1. BaGa2Ge2 (P-3m1), (10-11) surface, 10.0 Å film: r2SCAN near-Fermi-level density of states (DOS, window half-width ≈ 0.2 eV) 0.101 states/eV per atom